Simulation summary

According to DFT (r2SCAN), interstitial hydrogen (H_i) in Ga3Ge2IrSc3 (Pm) has a single-atom hydrogen binding energy in the host of -0.33 eV, an excess volume of the cell with one added H atom over the pristine cell of 1.9 Å3 and a change in total magnetic moment of the cell on adding one H atom of 0.00 Bohr magnetons.

At the DFT (r2SCAN) level, interstitial hydrogen (H_i) in Ni2SbTb5 (I4/mcm) (remark: 4f moments left out) shows a single-atom hydrogen binding energy in the host of 1.07 eV, an excess volume of the cell with one added H atom over the pristine cell of 1.8 Å3 and a change in total magnetic moment of the cell on adding one H atom of 0.00 Bohr magnetons.

At the DFT (LDA) level, interstitial hydrogen (H_i) in β-moly disilicide shows a single-atom hydrogen binding energy in the host of -1.63 eV, an excess volume of the cell with one added H atom over the pristine cell of 3.9 Å3 and a change in total magnetic moment of the cell on adding one H atom of 0.00 Bohr magnetons.

At the DFT (r2SCAN) level, interstitial hydrogen (H_i) in LaPtY2 (Pnma) shows a single-atom hydrogen binding energy in the host of 0.95 eV, an excess volume of the cell with one added H atom over the pristine cell of 2.7 Å3 and a change in total magnetic moment of the cell on adding one H atom of -1.91 Bohr magnetons.

According to DFT (r2SCAN), interstitial hydrogen (H_i) in Al20Mg2Sc (Cmmm) has a single-atom hydrogen binding energy in the host of 0.06 eV, an excess volume of the cell with one added H atom over the pristine cell of -0.8 Å3 and a change in total magnetic moment of the cell on adding one H atom of 0.00 Bohr magnetons.

At the BEEF-vdW level, interstitial hydrogen (H_i) in MgCu2-type terbium dialuminide (remark: 4f moments left out) shows a single-atom hydrogen binding energy in the host of -0.28 eV, an excess volume of the cell with one added H atom over the pristine cell of 3.0 Å3 and a change in total magnetic moment of the cell on adding one H atom of 0.00 Bohr magnetons.

At the DFT (r2SCAN) level, interstitial H in La2MgNi2 (P4/mbm) shows a single-atom hydrogen binding energy in the host of 0.70 eV, an excess volume of the cell with one added H atom over the pristine cell of -1.5 Å3 and a change in total magnetic moment of the cell on adding one H atom of 0.00 Bohr magnetons.

According to DFT (PBEsol), interstitial hydrogen (H_i) in CuHoPtSi2 (P4/nmm) (remark: 4f moments left out) has a single-atom hydrogen binding energy in the host of -0.30 eV, an excess volume of the cell with one added H atom over the pristine cell of 2.2 Å3 and a change in total magnetic moment of the cell on adding one H atom of 0.00 Bohr magnetons.